Calculated properties

Within r2SCAN+rVV10, ZrO<sub>2</sub>:La (Pca2₁, La on 12.5% of cation sites, 3.12% of O sites vacant for charge balance), dopants filling adjacent (010) cation planes in turn (variable-cell relaxation to zero stress, Zr<sub>28</sub>La<sub>4</sub>O<sub>62</sub> supercell) (remark: linear only in small fields) is found to have a mean static dielectric constant at fixed strain of 31.9, a κ along the long axis a (static, fixed strain) of 27.3, an ε<sub>22</sub>^S (static) of 27.4 and a clamped static relative permittivity along the polar axis c of 41.1.